Computed values

formula; space group; functional; remark; result
Cu2O3; Fdd2; DFT-r2SCAN; doubtful; orientationally averaged effective hole mass (harmonic average) 5.656 m_0
ordered Na2Se0.25S0.75; Pm-3m; DFT-PBEsol; doubtful; orientationally averaged effective hole mass (harmonic average) 0.881 m_0
In2BP3; I-4m2; DFT-r2SCAN; -; orientationally averaged effective hole mass (harmonic average) 0.197 m_0
In3Y2SbTe6; Cm; optB88-vdW; doubtful: the gap is so narrow that the bands may be inverted; orientationally averaged effective hole mass (harmonic average) 0.297 m_0
KBaHgSb; F-43m; DFT-PBEsol; -; "orientationally averaged effective hole mass (harmonic average) 0.395 m_0; arithmetic mean of the Voigt and Reuss shear moduli 16.25 GPa; E_Hill 40.39 GPa; C11 43.10 GPa; C12 17.65 GPa"
Li3NbSe2Te2; Cmm2; DFT-r2SCAN; doubtful; orientationally averaged effective hole mass (harmonic average) 1.235 m_0
ordered InSi0.5Ge0.5O3; P31m; WC; -; orientationally averaged effective hole mass (harmonic average) 0.896 m_0
KHCl2; R-3m; WC; doubtful; orientationally averaged effective hole mass (harmonic average) 2.011 m_0